Cr3N4 (P-6m2), (20-23) surface by r2SCAN → specific surface energy 1.8 J/m²
tetragonal MgAl2SnSb4 (I-4, no. 82) by r2SCAN → formation energy per atom -0.2 eV per atom
monoclinic ordered Ge0.75Si0.25O2 (P2_1/c, no. 14), (102) facet by r2SCAN → specific surface energy 1.3 J/m²
cubic ordered InAs0.875P0.125 (F-43m, no. 216), H(i) by a hydrogen-like model (on r2SCAN+rVV10's band mass) (remark: a hydrogen-like estimate) → distance of the deepest charge transition level from the closer band edge 0.00 eV, donor depth below E_c 0.00 eV
monoclinic LaTaO4 (P21/c), O vacancy by the study of a defect in HSE06 (with r2SCAN's lattice and size correction) → donor ionisation energy E_C − E_D calculated with HSE06 0.71 eV, HSE06 depth of the defect's deepest level from the nearer band edge 1.04 eV
tetragonal MgBe3S4 (I-42m, no. 121) by HSE06 → cell volume per atom 16 Å^3/atom
rhombohedral Al6C3N2 (R-3m, no. 166), (0001) facet by the study of adsorption in HSE06+D4 (starting from r2SCAN's structures) (remark: at this coverage) → adsorption energy of hydrogen from HSE06 with the D4 dispersion correction 0.94 eV
MgCdS2 (Pna21) by r2SCAN → density 3.49 g/cm^3, decomposition energy ΔE_d (compound minus competing phases) 10 meV per atom, cohesive energy 3.40 eV per atom
Na2LiYIn2S6 (C2/m) by r2SCAN → formation energy per atom -1.4 eV per atom
tetragonal Mo2TcSi (P4_2/mmc, no. 131) by r2SCAN+rVV10 → cell volume per atom 14 Å^3/atom
tetragonal La2Co2Si2I (I4/mmm, no. 139) by r2SCAN → density 6.07 g/cm^3, decomposition energy ΔE_d (compound minus competing phases) 8 meV per atom, cohesive energy 4.87 eV per atom, DOS at E_F 0.32 per eV per atom
zinc-blende InSb (F-43m) by r2SCAN+rVV10 → density 5.67 g/cm^3, cohesive energy 2.92 eV per atom; vs measured: density = 5.789 g/cm³ (cubic, single crystal, 298 K), cohesive energy = 523 kJ/mol (enthalpy of atomization)
tetragonal Pb2Sn5O14 (P4_2/mnm, no. 136) by r2SCAN → formation energy per atom -1.6 eV per atom
Cd3Sn2TeI4Br4 (P-3m1) by r2SCAN+rVV10 → decomposition energy ΔE_d (compound minus competing phases) 35 meV per atom
monoclinic GdAl23TiSi5O48 (Pm, no. 6) by HSE06 → calculated energy band gap 4.1 eV
monoclinic GdBi23Se30S6 (Cm, no. 8) by r2SCAN+rVV10 (remark: the magnetic order is undecided) → maximum atomic magnetic moment μ_max 6.98 Bohr magnetons, saturation magnetization 0.05 T, lowest energy among non-FM spin configurations, referenced to FM 0.0 meV per magnetic atom
BaSr3Ag4 (Pm), (101) surface by r2SCAN (remark: on the Sr side of (101), N next to Ba and Sr, H to Sr) → final-state energy for NH3 dissociation onto adjacent sites (r2SCAN) -1.76 eV
tetragonal SmMgGe (I4/mmm, no. 139) by r2SCAN → formation energy per atom -0.8 eV per atom
orthorhombic Zr2NbO2N3 (Cmcm, no. 63) by HSE06 → calculated minimum vertical gap between the valence and conduction bands 2.46 eV, calculated band gap with SOC 2.46 eV, density 5.34 g/cm^3, decomposition energy ΔE_d (compound minus competing phases) 21 meV per atom
monoclinic HfZrPd2Au4 (P2/c, no. 13), (11-1) facet by r2SCAN → vacuum work function 4.8 eV
tetragonal NaBa2Y2Os6Si6 (I4/mmm, no. 139) by r2SCAN → elastic shear modulus 34 GPa, Young's modulus E 80 GPa
orthorhombic Y5Rh4 (Pnma, no. 62), (011) facet by r2SCAN → specific surface energy 1.3 J/m²
tetragonal LiBeGaAs2 (P-4m2, no. 115), (201) facet by r2SCAN (remark: may be polar) → specific surface energy 0.8 J/m²
Na2Ba3Sr3Ca2B6N12 (P-1) by HSE06 → calculated minimum vertical gap between the valence and conduction bands 3.28 eV, calculated band gap with SOC 3.26 eV, density 3.96 g/cm^3, decomposition energy ΔE_d (compound minus competing phases) -2 meV per atom